First-principles data

(0001)-oriented wurtzite Al0.67Sc0.33N between shorted (111)-oriented aluminum electrodes, 8 cation planes thick, ordered alloy with zigzag chains of the rarer cation, fcc Al strained to fit the film, abrupt single-domain model, with 1/3 N removed and 1/3 O added for each outermost cation at its top interface, polarized toward the top interface, at the interface that the polarization points away from
functional: r²SCAN+rVV10
remark: not checked against measurements; an electrode reconstructed
number of contacts from film N to electrode Al, normalized by interface area: 10.9 per nm²
shortest N(film)–Al(electrode) distance: 1.93 Å
interatomic distance averaged over N(film)···Al(electrode) contacts: 1.95 Å
number of contacts from film Sc to electrode Al, normalized by interface area: 14.5 per nm²
shortest Sc(film)–Al(electrode) distance: 2.94 Å
interatomic distance averaged over Sc(film)···Al(electrode) contacts: 3.23 Å

amorphous InGaZnO4, Zn atom (bonded to 4 O; 2.33 Å from the defect) at interstitial H (charge -1; as a hydroxyl; nearest metals Ga at 2.2 Å, Zn at 2.3 Å, Ga at 2.7 Å, Ga at 2.7 Å and In at 3.0 Å)
functional: LAK on r²SCAN geometries
remark: such values missed their lab check; a learned potential made the glass; metals trap two of the electrons, and in HSE06 such forms are almost never as stable as charge +1
QCC C_Q for Zn-67: 21.0 MHz

a-SiO2 (4.1 OH/nm²), Mo atom (in Cl2MoO; bonded to O and 2 Cl, and to 2 O of the surface) of the adsorbed product of the step O-H* + O-MoOCl3* → (O)2MoOCl2* + HCl (earlier: MoOCl4 binds at O-H and loses Cl as HCl), θ = 0.69 nm⁻²
functional: PBEsol ΔSCF on r²SCAN+rVV10 geometries
remark: its lab check passed, but had no case like this; one small patch, and a learned potential made the glass; the surface is metastable, as it has a lower form; its calibration, in a metal, may not carry over; the product may have lower forms; less sure, as electrons probably drifted into a level that the hole pulls down; functionals disagree widely; less sure for a transition metal in a compound
BE(Mo 3d5/2) relative to E_vac of the surface prior to adsorption (single-line experimental calibration): 238.80 eV

hydroxylated (-111) surface of monoclinic HfO2 with 2.3 terminal and 2.3 bridging OH groups per nm², C atom (in C2H3O2; bonded to 2 O and C) of reacted acetic acid (split into C2H3O2 (on Hf) and H (on O)), θ = 0.76 nm⁻²
functional: r²SCAN ΔSCF on r²SCAN+rVV10 geometries
remark: its lab check passed, but had no case like this; other products may be lower; less sure, as electrons probably drifted into a level that the hole pulls down
BE(C 1s) relative to E_vac of the surface prior to adsorption (single-line experimental calibration): 293.95 eV